Computed values

| crystal | symmetry | system | functional | remark | defect formation enthalpy ΔH<sub>f</sub> [eV] |
|---|---|---|---|---|---|
| D011 Al<sub>3</sub>Ni | - | neutral Ni vacancy defect (Vac<sub>Ni</sub>), nickel-rich environment | DFT-r2SCAN | - | 2.33 |
| SnGe<sub>7</sub>Te<sub>8</sub> | R3m, #160 | neutral Te vacancy defect (Vac<sub>Te</sub>), 3a position, fractional coordinates 0, 0, 0.76, tellurium-rich environment | r2SCAN+rVV10 | - | 2.06 |
| SnAuCu | I4/mmm, #139 | neutral Sn vacancy defect (Vac<sub>Sn</sub>), tin-rich environment | DFT-r2SCAN | ends as Au on Sn's site beside a vacancy of Au | 1.09 |
| CoAg<sub>2</sub>Ba<sub>2</sub>O<sub>2</sub>Se<sub>2</sub> | I4/mmm, #139 | neutral Ag vacancy defect (Vac<sub>Ag</sub>), silver-rich environment | DFT-r2SCAN | Another defect let the crystal relax to a form that is 6 meV per atom lower, so the crystal is unstable at 0 K | 0.62 |